Na2Hg3F12 (space group P-1, No. 2)
functional: r2SCAN
formation energy: -1.6 eV per atom

Li9Nd3Cu4 (space group P4/mmm, No. 123)
functional: the learned potential PET-OMat, at its own relaxed structure and not DFT's
volume in a learned potential, at its own relaxed structure: 20.28 Å³ per atom
formation energy in a learned potential, at its own relaxed structures: -0.043 eV per atom
energy above rivals in a learned potential, at its own relaxed structures: 45 meV per atom